First-principles data

Q: What does r2SCAN meta-GGA give for an O atom (bonded to 1 In, 1 Ga and 2 Zn; 2.89 Å from the defect) at interstitial H (charge -1; as a hydroxyl; nearest metals Ga at 2.4 Å, Ga at 2.5 Å, Ga at 2.7 Å, In at 2.8 Å and Ga at 2.9 Å) in InGaZnO4 in the amorphous phase (remark: not checked against measurements; a learned potential made the glass; it may ionize in a larger cell; metals trap two of the electrons, and in HSE06 such forms are almost never as stable as charge +1; without the cell's charged background, about 0.2 eV higher per unit of positive charge; with the core hole its sign may differ)?
A: The initial-state O 1s core-level binding energy shift relative to the O average in the defect-free film is 0.17 eV and the initial-state O 1s core-level binding energy shift relative to the same atom in the defect-free structure is 0.14 eV.